* TiAl (P4/mmm), N trapped at a vacancy of Ti, N next to 2 Al and 3 Ti: r2SCAN meta-GGA (remark: not checked against measurements; run without spin, though r2SCAN would give the crystal moments; a site further from the vacancy may bind it more) binding energy of interstitial N to the vacancy (positive if they attract, without zero-point energy) 0.04 eV, binding energy of interstitial N to the vacancy (positive if they attract, with zero-point energy) 0.04 eV
* Ru₂Al₃ (I4/mmm), V_Al–N complex, energetically most favorable Al site, N adjacent to 1 Al and 4 Ru: r2SCAN+rVV10 on rescaled r2SCAN geometries (remark: not checked against measurements) binding energy of interstitial N to the vacancy (positive if they attract, without zero-point energy) 0.72 eV, binding energy of interstitial N to the vacancy (positive if they attract, with zero-point energy from r2SCAN) 0.74 eV
* cobalt metal (Fm3̄m), one nitrogen atom captured by a single vacancy, ferromagnetic state, N–Co coordination number 5: RPBE (remark: not checked against measurements) binding energy of interstitial N to the vacancy (positive if they attract, without zero-point energy) 0.42 eV, binding energy of interstitial N to the vacancy (positive if they attract, with zero-point energy) 0.42 eV
* platinum dialuminide (Fm3̄m), V_Al–N complex, N–Al coordination number 4, V_Al rearranged to V_Pt + Pt_Al: PBEsol on rescaled r2SCAN geometries (remark: not checked against measurements; a lower, broken-up form of the interstitial isn't counted) binding energy of interstitial N to the vacancy (positive if they attract, without zero-point energy) 1.12 eV, binding energy of interstitial N to the vacancy (positive if they attract, with zero-point energy from r2SCAN) 1.12 eV
* nickel monosilicide (Pnma), V_Ni–N complex, N coordination: 3 Si + 1 Ni: r2SCAN meta-GGA (remark: not checked against measurements) binding energy of interstitial N to the vacancy (positive if they attract, without zero-point energy) 1.98 eV, binding energy of interstitial N to the vacancy (positive if they attract, with zero-point energy) 1.98 eV
* OsAl (Pm3̄m), V_Al–N complex, N with 2 Al and 3 Os neighbors, one Os leaving its site to form the antisite Os_Al: r2SCAN meta-GGA (remark: not checked against measurements; the lone vacancy reconstructs, with one Os atom moved from its own site to a site of Al) binding energy of interstitial N to the vacancy (positive if they attract, without zero-point energy) 0.80 eV, binding energy of interstitial N to the vacancy (positive if they attract, with zero-point energy) 0.79 eV
* TaC (Fm-3m), N trapped at a vacancy of Ta, N next to 5 Ta, host C displaced off the lattice sites: PBEsol on rescaled r2SCAN geometries (remark: not checked against measurements) binding energy of interstitial N to the vacancy (positive if they attract, without zero-point energy) 3.53 eV, binding energy of interstitial N to the vacancy (positive if they attract, with zero-point energy from r2SCAN) 3.58 eV
* IrAl (Pm-3m), N trapped at a vacancy of Al, N next to 3 Al and 2 Ir: r2SCAN+rVV10 on rescaled r2SCAN geometries (remark: not checked against measurements; the real crystal is probably full of vacancies, unlike this ideal one) binding energy of interstitial N to the vacancy (positive if they attract, without zero-point energy) 0.16 eV, binding energy of interstitial N to the vacancy (positive if they attract, with zero-point energy from r2SCAN) 0.14 eV
* Fe (Im-3m), N trapped at a vacancy, ferromagnetic, N next to 5 Fe: r2SCAN on rescaled RPBE geometries (remark: not checked against measurements; this functional tends to overestimate metals' moments) binding energy of interstitial N to the vacancy (positive if they attract, without zero-point energy) 0.38 eV, binding energy of interstitial N to the vacancy (positive if they attract, with zero-point energy from RPBE) 0.38 eV
* titanium monosilicide (Pnma), V_Ti–N complex, N coordination: 2 Si + 3 Ti: r2SCAN+rVV10 on rescaled r2SCAN geometries (remark: not checked against measurements) binding energy of interstitial N to the vacancy (positive if they attract, without zero-point energy) 0.70 eV, binding energy of interstitial N to the vacancy (positive if they attract, with zero-point energy from r2SCAN) 0.70 eV
* wolfram (Im3̄m), one nitrogen atom captured by a single vacancy, N in 5-fold W coordination: RPBE on rescaled r2SCAN geometries (remark: not checked against measurements) binding energy of interstitial N to the vacancy (positive if they attract, without zero-point energy) 2.45 eV, binding energy of interstitial N to the vacancy (positive if they attract, with zero-point energy from r2SCAN) 2.46 eV
* hafnium metal (P6₃/mmc), one nitrogen atom captured by a single vacancy, N in 5-fold Hf coordination: r2SCAN+rVV10 on rescaled r2SCAN geometries (remark: not checked against measurements; a site further from the vacancy may bind it more) binding energy of interstitial N to the vacancy (positive if they attract, without zero-point energy) -0.52 eV, binding energy of interstitial N to the vacancy (positive if they attract, with zero-point energy from r2SCAN) -0.51 eV
* ruthenium metal (P6₃/mmc), one nitrogen atom captured by a single vacancy, N in 3-fold Ru coordination: r2SCAN meta-GGA (remark: not checked against measurements) binding energy of interstitial N to the vacancy (positive if they attract, without zero-point energy) 1.23 eV, binding energy of interstitial N to the vacancy (positive if they attract, with zero-point energy) 1.24 eV